When rhombohedral Al2PSb in No. 160 (at 4 GPa) is calculated with HSE06, the computed band gap is 0.79 eV.
When rhombohedral Ti3Mg2 intermetallic in No. 166 (-0.8% (0001) biaxial strain) is calculated with r²SCAN+D3(BJ), the magnetic moment is 0.43 μB/atom.
We ran non-SCC DFTB (tight binding) on monoclinic SiO2 in No. 5 (uniaxial [100] strain of +1.5%, laterally clamped) and found that its energy relative to the unstrained cell is 1.045 meV/atom and its uniaxial stress, positive in tension is 1.403 GPa.
When CoIn2Cu in P4/mmm is calculated with optPBE-vdW (remark: not the ground state), the density of states within about 0.2 eV of the Fermi level is 0.406 states/eV per atom, the mean Fermi velocity is 5.711 10⁵ m/s, the spin polarisation near the Fermi level is -14.64 % and the largest spin moment on one atom is 0.745 μB.
When tetragonal TiNi2Al3 intermetallic in No. 123 is calculated with r²SCAN+rVV10, the density of states within about 0.2 eV of the Fermi level is 0.519 states/eV per atom.
When trigonal lanthanum silver cadmium arsenide LaAgCdAs2 in No. 156 is calculated with r2SCAN, the electron effective mass is 0.16 m_e.
When Sn3S2Se4 in P-3m1 is calculated with HSE06+D3(BJ), the formation energy is -0.50 eV/atom.
We ran PET-MAD-S 1.6 (machine-learned potential) on trigonal Li2SiF6 in No. 162 and found that its bulk modulus is 69 GPa.
We ran r2SCAN on Na4Ni3Pd3 in Cm and found that its magnetic moment is 0.27 μB/atom.
We ran PBEsol on orthorhombic barium calcium magnesium telluride BaCaMgTe3 in No. 63 (-3% (100) biaxial strain) and found that its volume is 31.8 Å³/atom.
When trigonal TaWS2Se2 in No. 156 is calculated with HLE17, the density of states within about 0.2 eV of the Fermi level is 0.479 states/eV per atom.
When triclinic As4S3O in No. 1 is calculated with r²SCAN+D3(BJ), the lattice constant a is 5.498 Å, the lattice constant b is 5.518 Å, the lattice constant c is 6.566 Å, the density is 3.832 g/cm³, the mean distance to the nearest neighbour is 2.109 Å and the shortest distance from S to its first shell of neighbours is 2.251 Å.
We ran r²SCAN+D3(BJ) on Si5GeP6 in Cm and found that its mean distance from Si to its 4 nearest neighbours is 2.280 Å and its mean distance from Ge to its 4 nearest neighbours is 2.339 Å.
We ran r2SCAN on orthorhombic BAl2N3 in No. 36 and found that its density is 3.391 g/cm³, its mean distance to the nearest neighbour is 1.694 Å, its lattice constant a is 8.843 Å, its lattice constant b is 5.084 Å, its lattice constant c is 4.653 Å and its mean distance from the B site to its 4 nearest neighbours is 1.612 Å.
When monoclinic FePTe in No. 14 is calculated with r²SCAN+rVV10, the formation energy is -0.26 eV/atom.
When orthorhombic TiCuAl2 intermetallic in No. 44 (fixed CoCuAl2 cell) is calculated with HSEsol, the density of states within about 0.2 eV of the Fermi level is 0.597 states/eV per atom and the mean Fermi velocity is 4.892 10⁵ m/s.